PdNi4Fe3 in Cmmm by optPBE-vdW => net magnetic moment μ 1.4 Bohr magnetons per atom
D03-ordered AlFe3, Pt_Al center, 1 out of 8 by r2SCAN => N(E) within ~0.4 eV of E_F 0.711 states/eV per atom, spin polarization near E_F -54.73 %, cell spin magnetic moment 62.13 Bohr magnetons, maximum local spin moment 2.800 Bohr magnetons